Ba2Pd2GaAl in Ibam, orthorhombic; r2SCAN+rVV10; interband part of Im ε(ω) at a photon energy of 3 eV 5.1; interband part of Im ε(ω) at a photon energy of 5 eV 3.9
ScHfZnAl in F-43m, cubic; DFT-r2SCAN; cell volume per atom 18.4 Å³/atom
Pb2SbBr in R-3m, rhombohedral; r2SCAN+rVV10; density of states at the Fermi level with spin-orbit coupling 0.03 per eV per atom
thorium monoantimonide in Pm-3m, cubic; r2SCAN+rVV10; free-carrier plasma energy without interband screening 3.63 eV; lowest bulk plasmon energy 8.47 eV; solar absorptance of an opaque sample 51 %; T_lum (film thickness 10 nm) 19 %; mean interband ε″ (800–2500 nm) 16
Mo3SCl7 in P3m1, trigonal; DFT-HSE06; calculated smallest direct band-gap energy Eg,dir 2.66 eV
Sc2MgNb in Cmmm, orthorhombic; DFT-r2SCAN; reflectance (λ = 450 nm) 54 %; reflectance (λ = 550 nm) 58 %; reflectance (λ = 633 nm) 58 %; reflectance (λ = 650 nm) 58 %
C6H9N3S in P-1, triclinic; r2SCAN+rVV10 shifted to the HSE06 gap; n(0) 1.81; ε_inf 3.29; index of refraction at 589 nm 1.87; optical birefringence (λ → ∞) 0.370; Δn at 589 nm 0.431; Abbe number (νd) 19
Ti2Co5GaB2 in P4/mbm; DFT-r2SCAN; principal EFG component Vzz at the Ti site 2.33 ×10²¹ V/m²; EFG asymmetry parameter η at the Ti site 0.30; magnitude of CQ(Ti) 13.9 MHz; highest-frequency Ti NQR line 2.95 MHz; principal EFG component Vzz at the Ga site 3.07 ×10²¹ V/m²; EFG asymmetry parameter η at the Ga site 0.00